Simulation summary

formula; symmetry; theory; result
C4H8O2S2; P21/c; r2SCAN+rVV10; "electron density of states mass 2.4 m_e; effective density of conduction states at 300 K 9.1e+19 per cm³; distance to the next conduction band 0.30 eV; hole mass 4.5 m_e; hole density of states mass 4.5 m_e; effective density of valence states at 300 K 2.4e+20 per cm³"
BeB2H6; Ibam; r2SCAN+rVV10; "electron density of states mass 2.4 m_e; effective density of conduction states at 300 K 9.6e+19 per cm³; distance to the next conduction band 0.28 eV; hole mass 1.6 m_e; hole density of states mass 3.1 m_e; effective density of valence states at 300 K 1.4e+20 per cm³"
Rb6InP3; P1; r2SCAN+rVV10; "electron density of states mass 0.25 m_e; effective density of conduction states at 300 K 3.1e+18 per cm³; distance to the next conduction band 0.54 eV; hole mass 12 m_e; hole density of states mass 8.9 m_e; effective density of valence states at 300 K 6.6e+20 per cm³"
KLiYF5; P21/c; r2SCAN meta-GGA; "electron density of states mass 0.66 m_e; effective density of conduction states at 300 K 1.3e+19 per cm³; distance to the next conduction band 0.61 eV; hole mass 7.4 m_e; hole density of states mass 20 m_e; effective density of valence states at 300 K 2.2e+21 per cm³"
Cs2TiIBr5; I4mm; r2SCAN+rVV10; "electron density of states mass 5.9 m_e; effective density of conduction states at 300 K 3.6e+20 per cm³; distance to the next conduction band 0.00 eV; hole mass 1.2 m_e; hole density of states mass 2.2 m_e; effective density of valence states at 300 K 8.2e+19 per cm³"
RhGeSe; P21; r2SCAN meta-GGA; "electron density of states mass 1.2 m_e; effective density of conduction states at 300 K 3.4e+19 per cm³; distance to the next conduction band 0.31 eV; hole mass 0.58 m_e; hole density of states mass 1.2 m_e; effective density of valence states at 300 K 3.4e+19 per cm³"
C26H37ClO6SSi; P1; r2SCAN+rVV10; "electron density of states mass 12 m_e; effective density of conduction states at 300 K 1.1e+21 per cm³; distance to the next conduction band 0.60 eV; hole mass 20 m_e; hole density of states mass 12 m_e; effective density of valence states at 300 K 1e+21 per cm³"
Tl2Sc2PaSe6; C2/m; r2SCAN+rVV10; "electron density of states mass 4.6 m_e; effective density of conduction states at 300 K 2.5e+20 per cm³; distance to the next conduction band of its spin 0.01 eV; hole density of states mass 15 m_e; effective density of valence states at 300 K 1.5e+21 per cm³; distance to the next valence band of its spin 1.08 eV"
Rb2LiTiSb2; Ibam; r2SCAN+rVV10; "electron density of states mass 3.1 m_e; effective density of conduction states at 300 K 1.4e+20 per cm³; distance to the next conduction band of its spin 0.37 eV; hole mass 15 m_e; hole density of states mass 12 m_e; effective density of valence states at 300 K 9.8e+20 per cm³"
Na2UV2O6; C2/m; r2SCAN+U; "electron density of states mass 5.9 m_e; effective density of conduction states at 300 K 3.6e+20 per cm³; distance to the next conduction band of its spin 1.22 eV; distance to the conduction bottom of the other spin 1.31 eV; hole mass 2.5 m_e; hole density of states mass 4.4 m_e"
Ca3In2Ge3O12; Ia-3d; r2SCAN meta-GGA; "electron density of states mass 0.35 m_e; effective density of conduction states at 300 K 5.2e+18 per cm³; distance to the next conduction band 2.14 eV; hole mass 7.3 m_e; hole density of states mass 10 m_e; effective density of valence states at 300 K 8.3e+20 per cm³"
monostrontium ruthenate; Cm; r2SCAN meta-GGA; "electron density of states mass 13 m_e; effective density of conduction states at 300 K 1.1e+21 per cm³; distance to the next conduction band of its spin 0.00 eV; hole mass 2.0 m_e; hole density of states mass 2.1 m_e; effective density of valence states at 300 K 7.7e+19 per cm³"